| formula | space group | case | method | remark | effective mass of electrons [m₀] |
|---|---|---|---|---|---|
| ScGa2AlN4 | #111 | - | PBEsol | - | 0.27 |
| Ca2Mg4SbBi3 | P3m1 | - | r2SCAN | - | 0.31 |
| WMoSe4 | - | 2D form | PBE | - | 0.46 |
| Na2TaNbO6 | #25 | - | SCAN | doubtful | 0.44 |
| KMgNiO6I | #149 | - | PBEsol | - | 0.75 |
| strontium hafnate (SrHfO3) | #221 | 20 GPa | rev-vdW-DF2 | - | 0.43 |
| Mg4Zn3O7 | #8 | uniaxial strain ε = -1.5% along [001] | LDA | - | 0.29 |
| Cd2TeSe | P-4m2 | -3.6% biaxial strain in the (110) plane, other dimensions held | PBEsol | - | 0.06 |